Calculated properties

With PBEsol on r2SCAN+rVV10 geometries, we obtain for a shorted BaTiO$_{3}$-based FeCAP (P4mm phase, (001) orientation) with Pt(001) electrodes (17 cation planes, terminated by BaO, fcc Pt lattice-matched to the film, abrupt interfaces, single-domain polarization, all outermost cations at the top interface substituted by Sr) (remark: not checked against measurements; such voltages were far off in lab checks, mostly with the wrong sign) a (φ$_{n}$^top − φ$_{n}$^bottom)/e at zero displacement field of -0.17 V.
With HSE, we obtain for a nickel substitutional on niobium in zeta-niobium pentoxide a shortest Ni–O bond length, q = +3 of 1.86 Å, a Ni displacement from the ideal lattice site, charge state +3 of 0.71 Å, a shortest Ni–O bond length, q = +1 of 1.91 Å, a Ni displacement from the ideal lattice site, charge state +1 of 0.53 Å, a shortest Ni–O bond length, q = -2 of 1.88 Å and a Ni displacement from the ideal lattice site, charge state -2 of 0.15 Å.
Calculations on a scandium substitutional on boron in zincblende boron arsenide with r²SCAN yield a shortest Sc–As bond length, q = +2 of 2.38 Å, a Sc displacement from the ideal lattice site, charge state +2 of 0.85 Å, a shortest Sc–B bond length, q = +1 of 2.32 Å, a Sc displacement from the ideal lattice site, charge state +1 of 1.68 Å, a shortest Sc–As bond length, q = 0 of 2.34 Å and a Sc displacement from the ideal lattice site, charge state 0 of 1.20 Å.
Calculations on the product complex of the gas-phase ligand exchange Ti(CH3)Cl3 + Al(N(CH3)2)3 → Ti(N(CH3)2)Cl3 + Al(N(CH3)2)2(CH3) (S = 0) with ωB97M-V//ωB97X-D3(BJ) (remark: not checked against measurements) yield a ΔH_298 with respect to the isolated reactants of -181.6 kJ/mol.
Calculations on Li on Al's site in wurtzite AlN in P63mc (charge -1, spin 1/2, about C3v symmetry, nucleus: Al with 4 N at 1.85 to 1.91 Å, 4.92 Å from the atom with the most spin, mean of 3 alike) with r2SCAN on HSE06 geometries (remark: the isotropic part lacks core polarization) yield an a$_{iso}$(²⁷Al) of 1.37 MHz and a ²⁷Al dipolar hyperfine coupling b (A$_{∥}$ = a$_{iso}$ + 2b) of 0.78 MHz.
Calculations on H_i defect in amorphous In-Mg-Zn oxide, cation ratio In:Mg:Zn = 3:1:2 (site average) with DD-PBE0 + transition-state theory with r2SCAN prefactors (remark: a learned potential made the glass; not checked against measurements) yield a log10 proton-transfer rate constant (s⁻¹) at 100 °C, O–H···O → O···H–O, lowest-barrier hop, q = +1 of 6.4, a log10 proton-transfer rate constant (s⁻¹) at 250 °C, O–H···O → O···H–O, lowest-barrier hop, q = +1 of 8.1 and a log10 proton-transfer rate constant (s⁻¹) at 400 °C, O–H···O → O···H–O, lowest-barrier hop, q = +1 of 9.1.
With HSE, we obtain for Al on B's site next to N on B's site in h-BN in P63/mmc (at the measured lattice, charge -1, spin 1/2, about C1 symmetry, nucleus: N with 3 B at 1.43 to 1.48 Å, 1.48 Å from the atom with the most spin, the lower in isotropic coupling's size of 2 such) (remark: this charge is never the stable one; a lower, rearranged state exists) a p-projected spin magnetization within the atom's PAW sphere of 0.022 electrons.
Calculations on W in Pm-3n (A15 structure, in shear on (001) along [110], other stresses relaxed) with r²SCAN (remark: the structure may change to another form before the highest stress; past the first instability in r2SCAN) yield a strain along the plane normal under 29.8% shear of 1.3 %, a strain along the plane normal under 31.5% shear of 1.5 %, a strain along the plane normal under 35% shear of 1.6 %, a strain along the plane normal under 38.5% shear of 1.6 %, a strain along the plane normal under 42% shear of 1.5 % and a strain along the plane normal under 43.8% shear of 1.5 %.
With r2SCAN ΔSCF on r2SCAN+rVV10 geometries, we obtain for a surface Ti atom (bonded to 4 O, and to O of the adsorbate; 1.5 Å below the adsorbate-free surface's top heavy atom) beside the adsorbed product of the step OH* + MeOH → OMe* + H2O on hydroxylated anatase TiO$_{2}$(001) surface (4.7 terminal OH/nm²) (surface coverage 0.78 nm⁻²) (remark: the real surface's full reconstruction is left out; the product may have lower forms; less sure for a transition metal in a compound) a Ti 2p3/2 binding energy shift relative to the substrate peak of -0.31 eV, an initial-state contribution to the Ti 2p3/2 core-level shift relative to the substrate peak of -0.59 eV and a final-state contribution to the Ti 2p3/2 core-level shift relative to the substrate peak of 0.28 eV.
Calculations on the band of the symmetric W-C stretch of C bonded to O and W (mixed with the skeletal bend at C bonded to O and W; one mode per cell) at the reacting site after the step W(CO)6 → W(CO)5* + CO* on bare (110)-oriented Mo (1.1 nm² per periodic cell) with rev-vdW-DF2 (remark: not checked against measurements; the product may have lower forms) yield an infrared band strength per cell for out-of-plane polarisation of 4.1 km/mol.
Calculations on an interstitial carbon atom in β-silicon nitride in P6$_{3}$/m (q = -2, w/o free-carrier scattering, directional avg.) with PBEsol (partly with r2SCAN force constants) + T-matrix and Boltzmann transport (remark: the same calculation in r2SCAN missed its lab check on dopants that give free carriers; the defect's scattering is probably a little low; this method makes the pure crystal's conductivity far too high; a defect's relative effect may be much too large) yield a defect concentration giving Δκ$_{L}$/κ$_{L}$,0 = −10% at room temperature of 6.5e+18 cm^-3 and a defect concentration giving Δκ$_{L}$/κ$_{L}$,0 = −50% at room temperature of 7.8e+19 cm^-3.
With RPBE//rev-vdW-DF2, we obtain for the reaction SiH4* → SiH3* + H* on Ni/Si-terminated NiSi(111) precovered with 0.6 iPr-dad per nm² (1.54 nm² cell, iPr-dad: 1,4-diisopropyl-1,4-diazabutadiene) an activation energy of the reverse reaction from the separately adsorbed products of 1.48 eV and an E$_{TS}$ − E(gas-phase reactant) of 0.44 eV.